DFT results

Task: estimate the LDA result for NiCu [P3m1] (at 8 GPa).
Answer: theoretical energy band gap 0.0 eV